1. decomposition of adsorbed MoBr to Mo and Br adatoms on Si-terminated tetragonal-phase MoSi₂(112) already carrying 12.1 O adatoms per square nanometer, surface cell area 1.24 nm²: optB88-vdW//rev-vdW-DF2 (remark: the same calculation in rev-vdW-DF2 missed its lab check on clean surfaces' barriers; the surface itself rearranges; the layer rearranges into a higher form than its reference, and a lower one may exist; an adsorbed atom has sunk below the surface; the layer has a lower arrangement that the search missed; may include a further rebuilding of the surface) reverse activation energy relative to the separately adsorbed products 0.44 eV
2. elementary step H₂* → 2H* on Rh(111) in the presence of 3.0 CH₂CHCH₂* per nm², surface cell area 1.01 nm²: rev-vdW-DF2 (remark: this method missed its lab check on clean surfaces' barriers) reverse activation energy relative to the separately adsorbed products 0.70 eV, transition-state level on the energy profile, with the gas-phase reactant as zero -0.30 eV, transition-state destabilization relative to the clean surface, both energies referenced to the gas (positive = less stable) 0.14 eV
3. the reaction SiH4* + F* → SiH3* + HF* on Mo(110) precovered with 10.7 F per nm², 1.12 nm² cell: rev-vdW-DF2 (remark: this method missed its lab check on clean surfaces' barriers; an adsorbed state may be short-lived; the layer rearranges into a higher form than its reference, and a lower one may exist; the layer has a lower arrangement that the search missed; the barrier may be too high, as the path starts above the reactants' lowest state; only an estimate, as no saddle converged) reverse activation energy relative to the separately adsorbed products 1.58 eV
4. the reaction SiH3Cl* → SiH2Cl* + H* on Si-terminated C54-TiSi2(111) precovered with 17.6 Ti per nm², 1.36 nm² cell: RPBE//rev-vdW-DF2 (remark: the program warned about an electronic state; an adsorbed state may be short-lived; the path may rise further; only an estimate, as no saddle converged; a reactant or product has no intact minimum; further bonds break past the saddle) reverse activation energy relative to the separately adsorbed products 2.69 eV
5. elementary step H₂* → 2H* on Ru(0001) in the presence of 3.9 C₂H₅* per nm², surface cell area 1.02 nm²: rev-vdW-DF2 (remark: this method missed its lab check on clean surfaces' barriers) reverse activation energy relative to the separately adsorbed products 0.73 eV, transition-state level on the energy profile, with the gas-phase reactant as zero -0.24 eV, transition-state destabilization relative to the clean surface, both energies referenced to the gas (positive = less stable) 0.25 eV
6. the reaction SiH2Cl2* → SiH2Cl* + Cl* on Co/Si-terminated CoSi(100) precovered with 8.5 Cl per nm², 1.17 nm² cell: rev-vdW-DF2 (remark: this method missed its lab check on clean surfaces' barriers; the surface itself rearranges; the layer rearranges into a higher form than its reference, and a lower one may exist) reverse activation energy relative to the separately adsorbed products 1.08 eV
7. the reaction O2* → 2 O* on Ir(111) precovered with 3.1 acac per nm², 1.61 nm² cell, acac: acetylacetonate: optB88-vdW//rev-vdW-DF2 (remark: the same calculation in rev-vdW-DF2 missed its lab check on clean surfaces' barriers; the layer rearranges into a lower form than its reference; the layer has a lower arrangement that the search missed; the barrier may be far too high, as the path may not begin at the reactant's lowest pose; counts from the reactant's rearranged layer; the top may be too high, as its layer is in a higher form than the reactant's; the search may have missed a lower arrangement of the layer) reverse activation energy relative to the separately adsorbed products 2.50 eV
8. reaction Si2H6* → 2 SiH3* on Si-terminated CoSi2(111) precovered with 16.1 Si per nm², surface cell area 1.12 nm²: RPBE//rev-vdW-DF2 reverse activation energy relative to the separately adsorbed products 2.35 eV, transition-state level on the energy profile, with the gas-phase reactant as zero 1.52 eV, transition-state destabilization relative to the clean surface, both energies referenced to the gas (positive = less stable) 0.34 eV